{"compound": "interstitial vanadium inside the layer in free-standing monolayer 2H-MoS2", "method": "r²SCAN+rVV10", "remark": "the same atoms are lower as another defect; such values missed their lab check", "(+1/0) CTL above the VBM [eV]": 0.31, "(+1/0) CTL below the CBM [eV]": 1.45, "Fermi-level position of the +1/0 charge-state transition, with the vacuum level as zero [eV]": -5.85, "(0/-1) CTL above the VBM [eV]": 1.19, "(0/-1) CTL below the CBM [eV]": 0.58, "Fermi-level position of the 0/-1 charge-state transition, with the vacuum level as zero [eV]": -4.97}
{"compound": "OH⁻ formation from InCl(OH)2 by gas-phase DEA with loss of neutral InCl(OH)", "method": "B2GP-PLYP-D3(BJ)//ωB97X-D3(BJ)", "remark": "not checked against measurements", "Eth (thermochemical, 0 K) [eV]": 1.73}
{"compound": "cubic scandium trialuminide (Al3Sc)", "space_group": "Pm-3m, #221", "system": "I bound to the Al vacancy, I coordinated by 4 Sc and 8 Al", "method": "r2SCAN", "remark": "rough, from a coarse k-mesh", "relaxation volume ΔV_rel [Å3]": 16.4}
{"compound": "TiN(111) covered by 2/3 ML O + 1/3 ML OH, both on the N sites that continue the bulk lattice", "system": "B atom (bonded to 3 Cl, and to O of the surface) of intact adsorbed BCl3, θ = 1.08 nm⁻²", "method": "PBEsol ΔSCF on r²SCAN+rVV10 geometries", "remark": "not checked against measurements; an idealized termination", "B 1s BE shift from B with 3 bonded Cl neighbors in BCl3 vapor (WF of the adsorbate-free surface added) [eV]": -3.37}
{"compound": "amorphous Si3N4 with 4.3 NH2 and 4.3 NH per nm²", "system": "reaction [C2H2N3]* + HfCp(NMe2)3 → NMe2* + [C2H2N3]Hf(C5H5)(NMe2)2 (HfCp(NMe2)3 = (cyclopentadienyl)tris(dimethylamido)hafnium) at a full inhibitor layer of 1,2,4-triazole (bound by triazole + NH2* → C2H2N3* + NH3; 3.4 per nm²), 1.16 nm² cell", "method": "rev-vdW-DF2//r²SCAN+rVV10", "remark": "not checked against measurements; from a constrained structure, not a true saddle; its edge-sharing tetrahedra may be unusually reactive; one patch of a glass that a learned potential made; the slab has a lower form", "ΔE‡ relative to the separated reactants [eV]": 0.48, "transition-state energy relative to the adsorbed state [eV]": 1.22}
{"compound": "alpha-aluminum oxide", "space_group": "R-3c, #167", "system": "H-Ge pair (H_i–Ge_Al), charge 0, C3 symmetry, local vibrational mode: the 2nd highest of 2, a bend or wag of H across its bond to Ge, 2-fold degenerate", "method": "r2SCAN", "deuterium isotopic shift Δν in the harmonic approximation (D substituted for the defect H) [cm^-1]": -328.5, "harmonic isotopic frequency ratio ω_H/ωD (D substituted for the H atom of the defect)": 1.350}
{"compound": "Mo(C6H6)(CO)(ads) → Mo(C6H6)(ads) + CO(ads) on O-covered Mo(110), initial O coverage 8.0 atoms nm⁻²", "system": "in-plane cell area 1.12 nm²", "method": "r²SCAN+rVV10//rev-vdW-DF2", "remark": "the same calculation in rev-vdW-DF2 missed its lab check on clean surfaces' barriers; the layer rearranges into a higher form than its reference, and a lower one may exist; the barrier may be too high, as the path starts above the reactants' lowest state", "barrier height from the adsorbed reactant to the transition state [eV]": 1.17}
{"compound": "α-cristobalite SiO2(101) surface carrying 4.9 fluorine atoms per nm² that has then adsorbed 1.2 HF per nm²", "system": "surface area of 1.63 nm² per cell", "method": "r²SCAN+rVV10", "remark": "a rebuilt layer, which a real surface needn't reach", "mean net atomic charge (Bader) before modification, surface Si that gains 1 added F neighbours [e]": 3.37, "Q_Bader (mean, after modification) of surface Si bonded to 1 added F [e]": 3.38, "average backbond length to O before the modification for surface Si bound to 1 of the added F (intact backbonds only) [angstrom]": 1.612, "mean d(Si–O) of intact back bonds, post-modification, surface Si with 1 added F [angstrom]": 1.604}
{"compound": "N_O in amorphous In-Ga oxide (In:Ga = 3:1)", "system": "on a threefold-coordinated O site with Ga (1.81, 1.99 Å) and In (2.10 Å) neighbors in the pristine host", "method": "HISS", "remark": "a learned potential made the glass; not checked against measurements, and a related check on crystals missed; one site in one model; includes a lasting rearrangement of the glass", "energy of the oxygen vacancy filling reaction with half a molecule of N2 (defect charge 0 unfilled and -1 filled, Fermi level at the conduction band minimum, negative if favoured) [eV]": 0.02, "energy of the oxygen vacancy filling reaction with half a molecule of N2 (defect charge +2 unfilled and -1 filled, Fermi level at the conduction band minimum, negative if favoured) [eV]": -0.19}
{"compound": "loss of F⁻ from RhFCl on gas-phase electron attachment to leave neutral RhCl", "method": "r²SCAN-D4//ωB97X-D3(BJ)", "remark": "not checked against measurements", "Eth (thermochemical, 0 K) [eV]": 0.94}
{"compound": "Sc substituting for Al at the coincidence interface of Al3Sc(111) with two sheets of graphene", "system": "3:16 surface-cell matching with a 30° twist, graphene strained in plane by 1.8% and 1.8%, one antisite per 0.87 nm²", "method": "r²SCAN+rVV10", "remark": "not checked against measurements; an idealized interface, with no sites tried inside the graphene", "free-surface segregation energy from a substitutional site in bulk Al3Sc (negative if bound) (antisite atom on the graphene fracture surface) [eV]": 2.82}
{"compound": "substitutional O impurity at a lattice site 2.2 Å beneath the (110) surface of W", "system": "off-site relaxation of O", "method": "rev-vdW-DF2", "remark": "this method missed its lab check on pure metals", "substitutional formation energy E_f (μ_O from gaseous H2O minus H2, μ_W from bulk solid W) [eV]": 2.98, "segregation energy ΔE_seg referenced to a like site 4.4 Å beneath the surface (negative values favour this site) [eV]": -0.09}
{"compound": "O at an interstitial site in amorphous Ga-Zn oxide (Ga:Zn = 1:5 at. ratio)", "system": "charge -1, with O bonded to Zn at 1.89 Å, Zn at 2.04 Å, Zn at 2.05 Å, Zn at 2.26 Å", "method": "r2SCAN", "remark": "a learned potential made the glass", "q_Bader of that O [e]": -1.15}
{"compound": "the gas-phase dissociation Mo(CO)2(PF3)⁺ → Mo(CO)2 + PF3⁺", "method": "ωB97M-V//ωB97X-D3(BJ)", "remark": "not checked against measurements; a ground state's spin is unsure", "energy change on dissociation at 0 K [eV]": 5.93}
{"compound": "the reaction PF2* → PF* + F* on Al/Rh-terminated RhAl(110)", "method": "harmonic transition-state theory on rev-vdW-DF2", "remark": "this method missed its lab check on barriers; the saddle has no imaginary mode on a rigid slab", "log₁₀ of the forward rate constant kf (s⁻¹) at 200 °C": 9.8, "log₁₀ of the forward rate constant kf (s⁻¹) at 300 °C": 10.4, "log₁₀ of the forward rate constant kf (s⁻¹) at 400 °C": 10.8, "lg(k_rev/s⁻¹) at 300 °C, site-normalised, unit coverages": 9.5}
{"compound": "triclinic RhBi2", "system": "structure optimized with r2SCAN, axes chosen so that c > b > a", "method": "HSE06", "remark": "without dispersion, so weakly bound layers or chains may lie too far apart", "mean Fermi velocity vF [×10⁵ m/s]": 6.12}